Q: What does rev-vdW-DF2 give for CH3OH adsorbed on Mo(110) with an F precoverage of 10.7 nm⁻² (A = 1.12 nm²) (remark: the layer rearranges into a lower form than its reference)?
A: The shortest bond from adsorbate O to surface Mo is 2.31 Å, the longest C-H bond length within the adsorbate is 1.10 Å, the C-O bond length within the adsorbate is 1.47 Å and the O-H bond length within the adsorbate is 1.00 Å.